Computed values

[PBEsol] LaAgSb2 (space group P4/nmm), neutral vacancy on the Sb sublattice (V_Sb) (8-fold site), cell size N_atoms = 32 (remark: doubtful): density of states within about 0.4 eV of the Fermi level = 0.300 states/eV per atom
[r²SCAN+D3(BJ)-ATM] Cu9Zn2Ge (space group P4/mmm), neutral vacancy on the Cu sublattice (V_Cu) (site 3 of 4), cell size N_atoms = 48: density of states within about 0.4 eV of the Fermi level = 0.282 states/eV per atom
[r2SCAN] VFeIrRh (space group I-4m2), substitutional Mo on the Fe site (Mo_Fe), site fraction 1/8 (remark: doubtful): density of states within about 0.4 eV of the Fermi level = 0.762 states/eV per atom, spin polarisation near the Fermi level = -4.80 %, net spin moment of the cell = 2.819 μB, largest spin moment on one atom = 3.147 μB
[LDA] CaRuPd2Ga4 (space group R-3m), neutral vacancy on the Ca sublattice (V_Ca), cell size N_atoms = 32: density of states within about 0.4 eV of the Fermi level = 0.413 states/eV per atom
[TM] Fe6Co3Pt2Ni (space group P4mm), Cu substituting for Co (14-fold site), 16.7% Cu: density of states within about 0.4 eV of the Fermi level = 0.766 states/eV per atom, spin polarisation near the Fermi level = -56.96 %, net spin moment of the cell = 44.97 μB, largest spin moment on one atom = 2.956 μB
[r²SCAN+rVV10] Fe3Pt5 (space group C2/c), substitutional Co on the Fe site (Co_Fe) (next to 4 Fe and 8 Pt), site fraction 1/12: density of states within about 0.4 eV of the Fermi level = 0.580 states/eV per atom, spin polarisation near the Fermi level = -46.64 %, net spin moment of the cell = 45.72 μB, largest spin moment on one atom = 3.421 μB
[r2SCAN] La2Zn5Al3 (space group C222), substitutional Si on the Al site (Si_Al) (5-fold site), site fraction 1/9: density of states within about 0.4 eV of the Fermi level = 0.386 states/eV per atom
[r²SCAN+rVV10] NiSi (nickel monosilicide) (space group Pmmn), substitutional Al on the Ni site (Al_Ni), site fraction 1/16: density of states within about 0.4 eV of the Fermi level = 0.332 states/eV per atom